Within HSE06 on r2SCAN geometries, the metal with the most spin at interstitial H (charge 0; with one electron trapped on metals) in amorphous Ga2O3 (remark: not checked against measurements; a learned potential made the glass; this method's Ga and In couplings were 30 to 70% too small in two measured radicals; the isotropic part lacks core polarization; such forms are almost never the stable ones; some sites may ionize in a larger cell) is found to have an isotropic ⁶⁹Ga hyperfine coupling (mean over 4 sites where that is Ga) of 2858 MHz, an isotropic ⁶⁹Ga hyperfine coupling (lowest of 4 sites where that is Ga) of 2513 MHz, an isotropic ⁶⁹Ga hyperfine coupling (highest of 4 sites where that is Ga) of 3325 MHz and a scatter (1σ) of the isotropic ⁶⁹Ga hyperfine coupling (over 4 sites where that is Ga) of 350 MHz.

Within r2SCAN-D4//PBE0-D3(BJ), gaseous NbBr2 is found to have an EBS(MS = 1/2) − E(S = 3/2) of 48.9 kJ/mol.

The band of the O-H stretch of hydrogen-bonded OH bonded to three Al (one mode per cell) on a-Al2O3 terminated by OH at an areal density of 7.2 nm⁻² (1.1 nm² cell) was studied in r2SCAN+rVV10 (remark: one small patch, and a learned potential made the glass), where its average interatomic distance in the bonds that stretch equals 1.053 Å, its interatomic force constant along the bond axis, from the Cartesian Hessian equals 17.3 eV/Å² and its hydrogen-bonded H···O separation equals 1.47 Å.

Within transition-state theory on r2SCAN+rVV10, the reaction SiH4(g) → SiH3* + H* (dissociative adsorption) at the two atoms of one dimer (bare Si and bare Si) on clean Si(001)-(2×1) with a single subsurface Sb dopant atom just under the site (2.36 nm² cell) (remark: this method missed its lab check on barriers; a barrierless path may exist; its electronic state is in doubt) is found to have a log10 of the rate constant in s⁻¹ from the adsorbed state at 800 °C of 10.5.

Within LAK on r2SCAN geometries, a Zn atom (bonded to 4 O; 2.94 Å from the defect) at an O vacancy holding two H (charge +2; as one H on metal and a hydroxyl; the missing O was bonded to 1 In, 1 Ga and 2 Zn; nearest metals Ga at 1.7 Å, Zn at 2.1 Å, Zn at 2.3 Å, In at 2.8 Å and Ga at 3.5 Å) in a-InGaZnO (In:Ga:Zn = 1:3:2) (remark: such values missed their lab check; a learned potential made the glass) is found to have a QCC C_Q for Zn-67 of 18.8 MHz.

Within r2SCAN+rVV10//rev-vdW-DF2, HMe-amd adsorbed on Rh(111) (HMe-amd: N,N'-dimethylacetamidine) (remark: the same calculation in rev-vdW-DF2 missed its lab check on binding energies; the slab's lower magnetic state isn't used) is found to have a harmonic ΔG_ads at 200 °C, 10 Pa of -0.83 eV, a harmonic ΔG_ads at 300 °C, 10 Pa of -0.51 eV and a harmonic ΔG_ads at 400 °C, 10 Pa of -0.19 eV.

Within LAK, eta-Nb3Ni2Si (r2SCAN structure) is found to have an areal ballistic conductance for transport normal to the (001) plane of 0.256 ×10¹⁵ S/m², an areal ballistic conductance for transport normal to the (110) plane of 0.260 ×10¹⁵ S/m² and an areal ballistic conductance for transport normal to the (111) plane of 0.265 ×10¹⁵ S/m².

the reaction GaH2I(g) → GaH2(g) + I(g) was studied in PBE0-D3(BJ)//ωB97X-D3(BJ) (remark: not checked against measurements), where its 0 K bond dissociation energy equals 3.29 eV.

A surface Ti atom (bonded to 4 O and 2 F; 1.9 Å below the surface's top heavy atom; one of 6 alike) of fluorinated rutile-type TiO2(110) with 5.2 F/nm² in on-top sites and 5.2 F/nm² in bridge sites was studied in r2SCAN on r2SCAN+rVV10 geometries (remark: one of several forms of this termination; the surface is metastable, as it has a lower form), where its Q_Bader of Ti (ground state) equals 2.36 e.

Within PBEsol ΔSCF on r2SCAN+rVV10 geometries, a C atom (bonded to H, N and C, and to Ir of the surface; one of 2 alike) of intact adsorbed pyridine on clean Ir(111) (coverage 0.98 per nm²) (remark: its lab check passed, but had no case like this) is found to have a C 1s BE (vs. EF, one-point calibration to experiment) of 284.94 eV.

The hydrogen–vacancy complex (H_{i}–V_{Ge}) in diamond-cubic germanium (net spin 1 μB at charge 0 and 0 μB at charge -1) was studied in hybrid DFT (HSE06) (remark: the spin is unsure), where its trap level Et − Ev (0/1-) equals 0.17 eV and its trap depth Ec − Et (0/1-) equals 0.62 eV.

the loss of one H atom from adsorbed CH2CH2OH to the W(110) surface, leaving CH2CHOH* and H* was studied in harmonic transition-state theory on rev-vdW-DF2 (remark: this method missed its lab check on barriers), where its lg(k_fwd/s⁻¹) at 200 °C equals 10.5, its lg(k_fwd/s⁻¹) at 300 °C equals 10.8, its lg(k_fwd/s⁻¹) at 400 °C equals 11.1 and its log10 kb (s⁻¹ per site, unit coverages) at 300 °C equals 4.6.

Within DFT-PBEsol, CaHfO3 in its perovskite form ((110) film at 0% biaxial strain, space group P-1, pseudocubic axes a ≤ b, single domain at 0 K and fixed strain) (remark: not checked against measurements) is found to have a large-signal εr (E ⊥ film plane, ±1 MV/cm) of 36.9, an induced OOP polarization at a bias field of 1 MV/cm of 3.18 μC/cm2 and an out-of-plane energy storage density at 1 MV/cm of 1.58 J/cm³.

the reaction SiCl2F* → SiCl2* + F* on Si-terminated CoSi2(111) was studied in harmonic transition-state theory on rev-vdW-DF2 (remark: this method missed its lab check on barriers), where its lg(k_fwd/s⁻¹) at 200 °C equals 6.6, its lg(k_fwd/s⁻¹) at 300 °C equals 7.6, its lg(k_fwd/s⁻¹) at 400 °C equals 8.4 and its log10 kb (s⁻¹ per site, unit coverages) at 300 °C equals 10.2.

An O atom (bonded to 2 In and 1 Ga; 3.84 Å from the defect) at an O vacancy holding one H (charge -1; as H on metal; the missing O was bonded to 2 In, 1 Ga and 1 Zn; nearest metals Zn at 1.8 Å, In at 1.8 Å, Zn at 2.5 Å, In at 2.7 Å and In at 3.5 Å) in a-InGaZnO (In:Ga:Zn = 4:1:1) was studied in DFT (r2SCAN) (remark: such values missed their lab check; a learned potential made the glass; it may ionize in a larger cell; metals trap two of the electrons, and in HSE06 such forms are almost never as stable as charge +1), where its C_Q(¹⁷O) equals 4.94 MHz and its electric field gradient asymmetry parameter equals 0.41.

Within DFT (r2SCAN), diffusion of the Al vacancy along the coincidence interface of Al-terminated θ-CuAl2(001) with Ti(0001) (matched at 3:15 surface cells, rotated by 15°, Ti strained by 0.1% and -3.6%) (remark: this method missed its lab check; an idealized interface; metastable, as the host can rebuild around the defect; the host has moments that may be an artifact; not relaxed in its magnetic state; the interface was relaxed in a higher electronic state) is found to have an energy barrier to migration along [010] of 1.04 eV, an energy barrier to migration along [-100] of 1.04 eV, a lowest activation energy for migration along the boundary minus that in the bulk of 0.49 eV and a migration barrier in the easiest direction minus the bulk's, plus the segregation energy of -0.08 eV.

a 4-atom Ni cluster on bare θ-TaN(0001), ending in Ta (unreacted with the surface) was studied in r2SCAN+rVV10 (remark: this method missed its lab check; the slab's magnetism may be an artefact), where its energy of the heaped or upright form less the flat-lying form equals 1.85 eV.

Within hybrid DFT (HSE06), the oxygen–hydrogen complex (O_{i}–H_{i}) in silicon-I (in its lowest form at each charge) is found to have a hydrostatic strain-induced shift in formation energy for charge state q = +1 at ΔV/V = -1.5%, with EF at the valence band maximum of 156 meV, a hydrostatic strain-induced shift in formation energy for charge state q = +1 at ΔV/V = +1.5%, with EF at the valence band maximum of -155 meV, a change in defect formation energy at -2% biaxial strain in the (001) plane, most favorable orientation, charge state +1, Fermi level at the VBM of 339 meV, a change in defect formation energy at +2% biaxial strain in the (001) plane, most favorable orientation, charge state +1, Fermi level at the VBM of -107 meV, a change in defect formation energy at -1% strain under uniaxial stress along [110] for charge state +1, most favorable orientation, Fermi level at the VBM of 87 meV and a change in defect formation energy at +1% strain under uniaxial stress along [110] for charge state +1, most favorable orientation, Fermi level at the VBM of -65 meV.

polar o-phase ZrO2 with Si on 6.25% of cation sites, the dopants occupying neighbouring cation planes one after another, perpendicular to the Pca2_1 c axis (stress-free, Zr30Si2O64 cell) was studied in r2SCAN+rVV10, where its effective coordination number around Si equals 4.7, its average bond distance of Si to its bonded neighbors equals 1.736 Å, its effective coordination number around Zr equals 6.4, its average bond distance of Zr to its bonded neighbors equals 2.132 Å, its effective coordination number around O equals 3.0 and its average bond distance of O to its bonded neighbors equals 2.082 Å.

a free-standing (010) film of 6 cation layers cut from monoclinic (P21/c) ZrO2 (with 1 × (O replaced by 2 Cl) on each face per 27 Å² cell) was studied in r2SCAN+rVV10 (remark: the same calculation in HSE06 missed its lab check; the k-mesh can miss a band edge), where its bulk-referenced ionization potential (average of the two surfaces) equals 8.58 eV.

The reaction Si-N + HBr → Si-Br + H-N of one molecule with one Si-N bond in amorphous hydrogenated silicon carbonitride (a-SiCN:H) containing 39 at.% hydrogen (Si36N22C28H54 model) (at one 1.76 Å bond picked as typical, with the attacked Si bonded to 1 H, 1 N and 2 C, and the leaving N to 3 Si at angles of 106° and 117° to the bond) was studied in PBE0-D3(BJ) on r2SCAN+rVV10 geometries (remark: barely checked against measurements; the glass is a bond-switching model; probably about 0.2 eV too low, to judge by coupled cluster on molecules; the highest of 2 saddles; next to no barrier is left with zero-point energy), where its activation energy Ea from the lowest-energy pre-reaction state at the bond equals 0.02 eV.

Within PBEsol + harmonic transition-state theory on rescaled r2SCAN geometries and vibrations, migration of the chlorine interstitial in Mo (molybdenum) [Im-3m] (under 1 bar of Cl2, as if the solution stayed dilute and no compound formed) (remark: not checked against measurements) is found to have a log10 P (permeability in atoms/m/s, T = 100 °C) of -62.9, a log10 P (permeability in atoms/m/s, T = 400 °C) of -27.1 and a log10 P (permeability in atoms/m/s, T = 800 °C) of -10.5.

Within a collision-limit estimate on ωB97M-V//PBE0-D3(BJ) with Lindemann falloff, the gas-phase reaction CH3N(CH3)CHO → CH3N(CH3)CO + H (remark: not checked against measurements) is found to have an upper bound on the rate constant as log10(k/s⁻¹), 300 °C, 100 Pa N2 of -18.9.

the formation of the CO⁺/RuH2⁻ ion pair in electron collisions with free RuH2(CO) molecules was studied in r2SCAN-D4//ωB97X-D3(BJ) (remark: not checked against measurements), where its Eth (thermochemical, 0 K) equals 15.81 eV.

C migration by the interstitial mechanism in BN [F-43m] (path: the lowest for long-range travel, charge +2) was studied in DFT-PBEsol (remark: not checked against measurements), where its lowest principal value of the elastic dipole difference, saddle point minus orientation-averaged ground state (positive = expansive) equals -11.2 eV, its intermediate principal value of the saddle-point elastic dipole tensor relative to the orientation-averaged ground state (positive = expansive) equals -3.7 eV and its maximum eigenvalue of the elastic dipole difference P_saddle − ⟨Pgs⟩, with ⟨ ⟩ the average over orientations (positive = expansive) equals 17.6 eV.

an interstitial N2 molecule in amorphous In-Ga oxide (In:Ga = 1:5) (at a site beside a void where it rests at charge 0 as an N2 molecule, with N bonded to no metal, and N bonded to no metal, Fermi level at the conduction band minimum, against N2 gas) was studied in DFT (r2SCAN) (remark: a learned potential made the glass; not checked against measurements; without dispersion; one site in one model), where its formation energy in charge state 0 equals 1.14 eV.

Within r2SCAN+rVV10, the reaction Al* + 3 F* + 2 HCOOH(g) → AlF(HCOO)2(g) + 2 HF(g) at the added Al atom (originally bonded to 5 F) on α-AlF3(01-12) with one added AlF3 unit (1.92 nm² cell) (remark: this method missed its lab check on which materials etch) is found to have an overall reaction energy per removed atom of 3.28 eV.

A surface Ti atom (bonded to H and 8 Si, and to Ge of the adsorbate; level with the adsorbate-free surface's top heavy atom; one of 2 alike) beside intact adsorbed GeH4 on bare, unpassivated (001) surface of the C54 polymorph of TiSi2 (coverage 0.64 per nm²) was studied in r2SCAN+rVV10 (remark: the thin slab distorts; the surface is metastable, as it has a lower form; partly dissociated, with a bond stretched by over 18%; at best metastable, as a reacted form is lower), where its Ti–H bond length equals 1.87 Å, its smallest bond length d(Ti–Si) equals 2.55 Å, its longest Ti–Si bond length equals 3.01 Å and its surface–adsorbate Ti–Ge bond length equals 2.99 Å.

The phosphorus–boron complex (PSi–BSi) in β-silicon nitride (in its lowest form at each charge) was studied in hybrid DFT (HSE06) (remark: the supercell may bias an open shell's anisotropy; not checked against measurements), where its hydrostatic strain-induced shift in formation energy for charge state q = +1 at ΔV/V = -1.5%, with EF at the valence band maximum equals -241 meV, its hydrostatic strain-induced shift in formation energy for charge state q = +1 at ΔV/V = +1.5%, with EF at the valence band maximum equals 230 meV, its change in defect formation energy at -2% biaxial strain in the (001) plane for charge state +1, with the Fermi level at the VBM equals -381 meV, its change in defect formation energy at -1% strain under uniaxial stress along [100] for charge state +1, most favorable orientation, Fermi level at the VBM equals -58 meV and its change in defect formation energy at +1% strain under uniaxial stress along [100] for charge state +1, most favorable orientation, Fermi level at the VBM equals 43 meV.

Within LAK, TaRhSi [Pnma] (r2SCAN structure, axes b < a < c) is found to have an average carrier speed at the Fermi level of 3.30 ×10⁵ m/s.

A Zn atom (bonded to 4 O; 3.84 Å from the defect) at an O vacancy holding one H (charge -1; as H on metal; the missing O was bonded to 1 In and 2 Ga; nearest metals Ga at 1.5 Å, In at 1.6 Å, Ga at 2.3 Å, Ga at 3.3 Å and Zn at 3.6 Å) in amorphous In-Ga-Zn oxide (In:Ga:Zn = 1:4:1) was studied in DFT (r2SCAN) (remark: not checked against measurements; a learned potential made the glass; metals trap two of the electrons, and in HSE06 such forms are almost never as stable as charge +1; without the cell's charged background, about 0.2 eV higher per unit of positive charge; with the core hole its sign may differ), where its initial-state ΔBE(Zn 1s) vs. the Zn mean in the defect-free film equals 0.08 eV and its initial-state ΔBE(Zn 1s) vs. the same atom without the defect equals -0.07 eV.

Within HSE06-D3(BJ)//r2SCAN+rVV10 with a CCSD(T) cluster correction, the etch step (*O)2Si(OH)2 + H2O(g) + NH3(g) → (*O)Si(OH)3 + *OH + NH3(g) (H2O breaking the Si-O back bond, with NH3 as the proton's relay; once the site has reacted with 1 H2O) on OH-functionalized amorphous SiO2 at 4.1 OH/nm² (at the Si that starts bonded to O at 1.61, O at 1.63, O at 1.63 and O at 1.63 Å, whose 1.63 Å bond breaks, 1.45 nm² cell) (remark: not checked against measurements; one patch of a glass that a learned potential made; one site of one small amorphous model; the surface is metastable, as it has a lower form) is found to have an E_coads (both molecules before reaction, negative when bound) of -1.51 eV, a net energy change from isolated reactants to isolated products of -0.12 eV, a final-state energy relative to the separated reactants (products still adsorbed) of -0.60 eV and a desorption energy E_des of the volatile product of 0.48 eV.